{"formula": "polar orthorhombic (Pca21) Hf0.5Zr0.5O2 with Ge on 6.25% of the cation sites and Ce on 6.25% of the cation sites", "case": "stress-free, one quasi-random Hf14Zr14Ge2Ce2O64 cell, uniform polarization reversal through the tetragonal structure", "xc": "PBEsol", "remark": "not checked against measurements", "energy of the reversed state relative to the start, with the dopants left in place [meV per formula unit]": -7.5, "spontaneous polarization (half the charge switched along c) [μC/cm²]": 42.5}
{"formula": "N substituting for O, with H added, near the a-HfO₂/a-In₃GaZn₂O₈ interface", "case": "distance from interface 1 into the amorphous In₃GaZn₂O₈: 6.4 Å", "xc": "HSE06", "remark": "one site in one model; a metastable level; the glass itself may hold the carrier; the passivant doesn't stay bonded at the defect; includes a wider rearrangement of the stack; its depth differs with its charge; this method missed its lab check", "transition level above valence band of amorphous In3GaZn2O8 (+5/+4) [eV]": 0.49, "transition level above valence band of amorphous In3GaZn2O8 (+3/+2) [eV]": 2.00}